DFT results

ScNb₂O₆ [#14] by r²SCAN => energy relative to competing phases 45 meV/atom, density of states at the Fermi level 0.17 per eV per atom
ScSBr [#59] by HSE06 => computed lowest direct bandgap 3.19 eV
Na₂Sn₃ [#43] by r²SCAN => net magnetization 0.00 Bohr magnetons per atom
LaRhSi [#198] by linear response in r2SCAN => EPC constant λ calculated with r2SCAN 0.32
Fe₂Sc₄O₉ [#165] by r2SCAN+U => atomic volume 11.2 Å³/atom
SrErZn4 [P6/mmm] by r2SCAN with the coupling to phonons => r2SCAN Sommerfeld coefficient 9.20 mJ/(mol K²)
Hf₂GaN [#194], temperature: 300, mass of: N, mass: 56.0 by Boltzmann equation in the hybrid HSE06, with N's mass set to 56 (remark: without scattering by electrons; metallic, and in good metals electrons carry most of the heat; the lattice part leaves out scattering by electrons, so may be too high) => orientationally averaged κ_ph at T = 300 K from the BTE with HSE06 force constants and an artificial mass for one element 11.87 W m⁻¹ K⁻¹, maximum directional κ_lat at T = 300 K from the phonon BTE with HSE06 force constants and an artificial mass for one element 13.11 W m⁻¹ K⁻¹, lowest directional κ_L at 300 K from the HSE06 phonon Boltzmann transport equation with one element's mass modified 9.39 W m⁻¹ K⁻¹, κ_ph along the most conductive direction divided by κ_ph along the least conductive at 300 K (Peierls–Boltzmann equation, HSE06, one element's mass artificially changed) 1.40, isotopically pure κ_lat at 300 K (orientational average, phonon BTE, HSE06, mass substitution on one element) 12.06 W m⁻¹ K⁻¹, κ_L along a at 300 K (HSE06 BTE, one element's mass changed) 13.11 W m⁻¹ K⁻¹
ε-Ti₂N [#136] by r²SCAN => density 4.95 g cm⁻³, energy relative to competing phases -53 meV/atom, cohesive energy 6.17 eV atom⁻¹, density of states at the Fermi level 0.45 per eV per atom; vs observed: density 4.913 g/cm³ (X-ray density)